Calculated properties

Calculations on the gas-phase oxidative addition Ir(EtCp)(CO) + Si2H6 → Ir(EtCp)(SiH3)2(CO) with PW6B95-D3(BJ) on a saddle from the learned potential OrbMol-v2 (remark: not checked against measurements; DFT didn't confirm this saddle; strong spin-orbit coupling is left out) yield a triplet-path TS energy relative to the isolated reactants (electronic, no ZPE) of -27.7 kJ/mol.